Compound, Symmetry, System, Theory, Ground-state Bader charge of Cd [e], Change in Cd Bader charge relative to the perfect crystal [e]
zinc-blende CdTe, F-43m, "Cl on Te's site next to In on Cd's site, charge 0, atom: Cd with 1 Cl at 2.75 Å and 3 Te at 2.80 to 2.82 Å, 2.8 Å from the defect", r2SCAN, 0.69, 0.09